{"formula": "orthorhombic InHg₂AgTe₂Se₂", "sg": "Fmm2", "xc": "LAK", "remark": "doubtful: it includes the strain energy of another functional's geometry", "energy of mixing ΔE_mix (reference states: AgHg₂InSe₄ and AgHg₂InTe₄, both in space group I4̄2m) [meV per atom]": 11.36}
{"formula": "AgHg2InTeSe3", "sg": "Cm", "xc": "LAK", "remark": "doubtful: it includes the strain energy of another functional's geometry", "energy of mixing ΔE_mix (reference states: AgHg₂InSe₄ and AgHg₂InTe₄, both in space group I4̄2m) [meV per atom]": 5.808}